When the reaction B(C2H5)3(g) → B(C2H5)2* + C2H5* (dissociative adsorption; B(C2H5)2 goes to the N atom and C2H5 to the Ga atom) at two top atoms that face each other across a trough (bare Ga and bare N) on bare GaN(101̄0) (1.32 nm² slab cell) is calculated with r2SCAN+rVV10, the length of the new B-N bond in the product is 1.49 Å and the length of the new C-Ga bond in the product is 1.99 Å.